DFT results

HSE06 gives trigonal Ni₈AuInSn₂ (No. 156) (pressurized to 4 GPa) a volume of 13.1 Å³ per atom.